| Crystal | Space group | System | Functional | Bader charge of the V atom (defect charge 0) [e] | Bader charge of the V atom (defect charge -1) [e] |
|---|---|---|---|---|---|
| zinc-blende GaP | F-43m | vanadium (V, which isn't a vacancy) on Ga's site | r²SCAN | 1.31 | 1.18 |
| 2H-WSe2 | - | vanadium substituting for tungsten | r2SCAN+rVV10 | 1.32 | 1.30 |